Calculations on CoPt2Te6 (space group P-31m) with r²SCAN+rVV10 yield a D(E_F) with spin-orbit interaction of 0.21 per eV per atom.
Calculations on CsGeI2Br (space group Cm) with r²SCAN+rVV10 yield a volume of 40 Å³/atom.
With r²SCAN+rVV10, we obtain for ordered BaSe0.5S0.5 (space group Pmmn, orthorhombic) a b-axis hole mass m_h,b of 0.43 m0, a m_h* along a of 1.7 m0 and a c-axis hole effective mass of 1.8 m0.
With r²SCAN, we obtain for TlAg2GaS4 (space group I-4) an electron band mass of 0.12 m0.
With r²SCAN, we obtain for Ga2Ir3B (space group Pmm2, orthorhombic) an iridium 5d occupation number per atom of 8.0, an occupied Ir 5d band center relative to the Fermi level of -3.30 eV, a gallium 4s occupation number per atom of 1.0, an occupied Ga 4s band center relative to the Fermi level of -7.89 eV, a gallium 4p occupation number per atom of 2.1 and an occupied Ga 4p band center relative to the Fermi level of -4.82 eV.
Calculations on In3Ba2Ge2 (space group C2/m, monoclinic) with r²SCAN yield an E_form of -0.5 eV/atom.
With r²SCAN, we obtain for Al7Au (space group Fm-3m, cubic) a volume-normalised absorption cross-section of a small spherical particle in water over 400–700 nm of 5.2 μm²/μm³ and a volume-normalised absorption cross-section of a small spherical particle in water over 700–1350 nm of 1.4 μm²/μm³.
With r²SCAN, we obtain for K3AmF8 (space group I4/mmm) an electric field gradient V_zz at F of 9.31 ×10²¹ V/m² and an asymmetry parameter of the electric field gradient at F of 0.04.